Calculated properties

We ran G0W0@ωB97X-D3(BJ)//ωB97X-D3(BJ) on gaseous HOCH2CH2OH (name: ethylene glycol) (remark: not checked against measurements) and found that its binding energy of occupied level 10 (counted from the highest, with levels of like energy grouped) is 20.9 eV, its binding energy of occupied level 11 (counted from the highest, with levels of like energy grouped) is 24.3 eV, its binding energy of occupied level 12 (counted from the highest, with levels of like energy grouped) is 31.7 eV and its binding energy of occupied level 13 (counted from the highest, with levels of like energy grouped) is 32.4 eV.